Calculated properties

When Al6Ga2Mn [P-62m] (+2% uniaxial strain along [0001]) is calculated with mBEEF (remark: doubtful), the DOS within ~0.2 eV of E_F is 0.332 states/eV per atom.
We ran PBEsol+D3(BJ) on Sn2S3Te [P3m1] (+3% uniaxial strain along [1-100]) and found that its DOS within ~0.2 eV of E_F is 0.251 states/eV per atom.
We ran rev-vdW-DF2 on GeS [Amm2] and found that its DOS within ~0.2 eV of E_F is 0.066 states/eV per atom.
We ran r²SCAN on BiHgNaCs [R3m] and found that its DOS within ~0.2 eV of E_F is 0.970 states/eV per atom and its average v_F is 2.152 10⁵ m/s.
When HfSn2 [P6422] is calculated with vdW-DF2, the DOS within ~0.2 eV of E_F is 0.404 states/eV per atom.
When NbTaPtTe6 [Cm] is calculated with TM, the DOS within ~0.2 eV of E_F is 0.263 states/eV per atom.
We ran PBEsol on rock-salt BiPu (remark: doubtful) and found that its DOS within ~0.2 eV of E_F is 4.454 states/eV per atom.
When In2Pt5Sc [I4/mmm] is calculated with r²SCAN, the DOS within ~0.2 eV of E_F is 0.264 states/eV per atom.